zinc-blende GeSi in F-43m, Ta on Si's site, ordered model, charge +1, Ta relaxed off the site, like an interstitial beside a vacancy by HSE06 (remark: from a small supercell, whose images affect the defect strongly) → distance from Ta to Ge (the 3rd nearest Ge among the neighbors of Ta and of its starting site) 2.63 Å, stretching force constant between Ta and Ge (the 3rd nearest Ge among the neighbors of Ta and of its starting site) 6.2 eV/Å², distance from Ta to Ge (the 4th to 5th nearest Ge among the neighbors of Ta and of its starting site) 2.98 Å, stretching force constant between Ta and Ge (the 4th to 5th nearest Ge among the neighbors of Ta and of its starting site) 1.9 eV/Å², distance from Ta to Ge (the 6th nearest Ge among the neighbors of Ta and of its starting site) 2.99 Å, stretching force constant between Ta and Ge (the 6th nearest Ge among the neighbors of Ta and of its starting site) 1.7 eV/Å²